Simulation summary

TM predicts that Zr at the Sc position (4-fold site) in rhombohedral Sc8CS4 (space group R-3m, No. 166) (12.5% Zr substitution) has a D(E) averaged from about 0.4 eV below to about 0.4 eV above EF of 0.565 states/eV per atom.
GGA-PBEsol gives Zn at the Ga position (site 2 of 2) in monoclinic CaGa4O7 (calcium gallium oxide) (space group C2/c, No. 15) (substituted fraction x = 1/8) a substitutional energy of 3.34 eV.
GGA-PBEsol gives the (100) face of orthorhombic CoNiSi4 (cobalt nickel silicide) (space group Pmmn, No. 59) (film thickness 7.5 Å) an E_vac − EF of 5.06 eV.
HISS gives monoclinic Sn2W2S7Se (space group Cm, No. 8) a D(E) averaged from about 0.4 eV below to about 0.4 eV above EF of 0.199 states/eV per atom.
r²SCAN gives monoclinic intermetallic CeRuSn (space group C2/m, No. 12) a smallest interatomic separation of 2.264 Å.
r2SCAN+SOC predicts that the (100) surface of NbPd7 (space group I4/mmm) (7.8 Å film) has a D(E) averaged from about 0.2 eV below to about 0.2 eV above EF of 0.591 states/eV per atom.
DFT-LDA predicts that the (10-10) face of hexagonal Hf2As (hafnium arsenide) (space group P-62m, No. 189) (film thickness 6.2 Å) has an E_vac − EF of 4.03 eV.
HSE gives monoclinic Cd2Cs2OSe2(010) (space group C2/m, No. 12) (film thickness 4.3 Å) a CBM depth below vacuum of 1.15 eV.
HISS predicts that orthorhombic NiTi2O5 (nickel titanium oxide) (space group Cmcm, No. 63) has a calculated band-gap energy of 4.17 eV.
PBEsol+DMFT predicts that a neutral Cr monovacancy in rhombohedral CrSnO2 (chromium tin oxide) (space group R-3m, No. 166) (28-atom host supercell) has a largest paramagnetic-state d-shell local moment at long times of 2.924 Bohr magnetons and a largest unscreened (instantaneous) d-shell local moment of 3.081 Bohr magnetons.
HSE predicts that tetragonal intermetallic ScNi2Al2(100) (space group P4/nmm, No. 129) (film thickness 7.6 Å) (remark: doubtful: it includes the strain energy of another functional's geometry) has an E_surf of 1.66 J/m².
r²SCAN gives a neutral Hf monovacancy (site 2 of 2) in monoclinic Hf2GeSiO8 (space group C2, No. 5) (24-atom host supercell) an avg. 1NN radial relaxation around the defect (+ outward, − inward) of 0.137 Å and a maximum change in position of a host atom of 0.278 Å.
HSE predicts that a neutral As vacancy (site 2 of 4) in In6NPAs4 (space group Pm) (24-atom cell, from the pure elements) (remark: doubtful: it includes the strain energy of another functional's geometry) has a ΔEf of 2.45 eV.
r²SCAN gives orthorhombic Na2PbI4 (sodium lead iodide) (space group Cmmm, No. 65) a lattice parameter a of 9.139 Å, a lattice parameter b of 13.03 Å and a cell length c of 4.599 Å.
r²SCAN predicts that the (001) face of monoclinic LaIrO4 (lanthanum iridium oxide) (space group P2_1/c, No. 14) (film thickness 7.4 Å) has an E_surf of 1.04 J/m².
SOGGA predicts that monoclinic Cu2HfS3 (copper hafnium sulfide) (space group P2_1/m, No. 11) (remark: doubtful: it includes the strain energy of another functional's geometry) has an E_f of -0.88 eV per atom.
GGA-PBEsol predicts that the (110) surface of GaGe2Sb (space group I-42d) (4.2 Å film) (remark: doubtful) has a D(E) averaged from about 0.2 eV below to about 0.2 eV above EF of 0.162 states/eV per atom.
PET-OMAD-S (machine-learned potential) predicts that Sc at the Lu position in hexagonal LuIr3B2 (lutetium iridium boride) (space group P6/mmm, No. 191) (substituted fraction x = 1/6) has a substitutional energy of 0.02 eV.
r²SCAN gives cubic Mn8N (manganese nitride) (space group Fm-3m, No. 225) (remark: doubtful) a lattice parameter a of 7.750 Å.
PET-OMat-S+D3(BJ) (machine-learned potential) gives the (010) face of orthorhombic MgVO3 (magnesium vanadium oxide) (space group Cmcm, No. 63) (film thickness 5.1 Å) an E_surf of 1.00 J/m².
r2SCAN+D3(BJ)-ATM predicts that the (010) surface of Au4CuGa (space group Cmmm) (21.7 Å film) has an E_vac − EF of 4.87 eV.
HSEsol predicts that hexagonal Al3AsSb2(10-10) (space group P6_3mc, No. 186) (film thickness 3.7 Å) has a calculated band-gap energy of 2.20 eV.
GGA-PBEsol gives tetragonal AgSn4Sb5 (silver tin antimonide) (space group I4/mmm, No. 139) (remark: without LO-TO splitting) a maximum zone-center phonon frequency (no LO-TO splitting) of 146 cm-1.
r²SCAN gives Mo at the Ir position in A15 IrCr3 (substituted fraction x = 1/8) a D(E) averaged from about 0.4 eV below to about 0.4 eV above EF of 1.239 states/eV per atom.
r2SCAN+rVV10 gives a neutral Pd-on-Cl antisite defect in a sheet of PdCl2 (palladium chloride) (Pd-rich environment, 36 atoms per supercell) (remark: doubtful: it includes the strain energy of another functional's geometry) a ΔEf of 2.65 eV.
vdW-DF-C09 predicts that cubic LiCaCoH6 (lithium calcium cobalt hydride) (space group F-43m, No. 216) has a cell volume per atom of 8.3 Å³/atom.
GGA-PBEsol predicts that Ni2Cu2Al2In (space group Amm2) has an E_f of -0.25 eV per atom.
vdW-DF3-opt1 predicts that Hf4InBi (space group Cmmm) has a D(E) averaged from about 0.4 eV below to about 0.4 eV above EF of 0.711 states/eV per atom.
DFT-LDA predicts that Co substituting for Ga in CaGaAlS4 (space group C2/c) (1 in 6) has a cell spin magnetic moment of 4 Bohr magnetons and a largest single-site spin moment (m_max) of 2.407 Bohr magnetons.
r2SCAN+D3(BJ) predicts that a sheet of Na2PdCl6 (space group R-3) (2 layers) has a VBM depth below vacuum of 8.13 eV.
r²SCAN predicts that Cl at the Te position in triclinic SnZnAg2S3Te (space group P1, No. 1) (substituted fraction x = 1/5) has a substitutional energy of -0.79 eV.
HSE gives a neutral In monovacancy (next to 2 As and 2 P) in monoclinic In5P2AsSb2 (space group Cm, No. 8) (30-atom host supercell, chemical potentials taken from the elemental phases) (remark: doubtful) a ΔEf of 4.56 eV.